First-principles data

CdZn$_{2}$Se$_{3}$ [Cc], (010) slab, 12.3 Å film by HSE06 → ionization potential 6.25 eV
NbGaF$_{6}$ [Fm$\bar{3}$m], (001) slab, 13.4 Å film by PBEsol → ionization potential 7.32 eV
SrAg$_{2}$Te$_{2}$ [P$\bar{3}$m1], (10$\bar{1}$1) slab, 3.5 Å film by HISS → ionization potential 4.81 eV
CsNaTe [P4/nmm], (100) slab, 10.5 Å film by HISS → ionization potential 4.21 eV
InP (indium phosphide) [P4$_{2}$/mnm], (001) slab, 10.4 Å film by HISS → ionization potential 5.74 eV [experiment: InP (F-43m): ionisation energy 5.7 eV (photoemission threshold)]
SrZnOTe [Cmc21], (100) surface, 8.5 Å film by HSE06 → ionization potential 5.38 eV
BeHgS$_{2}$ [Pmn2$_{1}$], (100) slab, 3.7 Å film by HSE06 → ionization potential 6.94 eV
YWN$_{3}$ [Pmc2$_{1}$], (010) slab, 11.8 Å film by HSE06 → ionization potential 5.62 eV
TiSnS$_{3}$Se [Cm], 2D form, 2 layers by r2SCAN+D3(BJ) (remark: doubtful) → ionization potential 6.47 eV
MgZrN$_{2}$, (001) slab, about 11 Å thick ({11-20} on the underlying hexagonal axes), with Cd for the outermost Mg by r2SCAN → ionization potential 4.05 eV
SnSi6C [Cm], (010) surface, 3.6 Å film by LDA → ionization potential 4.93 eV
Pb$_{2}$SnSTe$_{2}$ [P3m1], (11$\bar{2}$0) slab, 11.0 Å film by PBEsol → ionization potential 4.52 eV